Calculated properties

| Crystal | Space group | Case | Theory | Remark | Result |
|---|---|---|---|---|---|
| In3GaAl2N6 | C2 | Zn substituting for Al, 1 in 8 | r²SCAN | - | substitutional energy 4.49 eV |
| tetragonal Au2 Sr1 Zn2 | P4/nmm, no. 129 | - | r²SCAN | - | enthalpy of formation -0.55 eV per atom |
| tetragonal Pd1 Ta2 | P4/nmm, no. 129 | neutral Ta-site vacancy (next to 1 Pd and 13 Ta), 24-atom supercell, Ta-rich conditions | mBEEF | doubtful: it includes the strain energy of another functional's geometry | defect formation enthalpy ΔH_f 3.54 eV |
| rhombohedral platinum monoboride | R-3m, no. 166 | Pd substituting for Pt, 1 out of 14 | HSE | - | near-Fermi-level density of states (DOS, window half-width ≈ 0.4 eV) 0.145 states/eV per atom |
| FrRbO4 | C2/m | (010) surface, 4.3 Å film | r²SCAN | - | WF 3.65 eV |
| orthorhombic hafnium germanate | Cmmm, no. 65 | neutral Hf on the Ge site, 24-atom supercell, referenced to the pure elements | r²SCAN | doubtful | defect formation enthalpy ΔH_f -5.96 eV |
| tetragonal Nb2 Ni1 Pt1 | P4/mmm, no. 123 | neutral Pt-site vacancy, supercell size: 32 atoms | r²SCAN | - | average outward movement of the atoms coordinating the defect site -0.033 Å; largest atomic shift in the host crystal 0.098 Å |
| tetragonal Sc5 Si3 | I4/mcm, no. 140 | - | rev-vdW-DF2 | - | near-Fermi-level density of states (DOS, window half-width ≈ 0.4 eV) 1.018 states/eV per atom |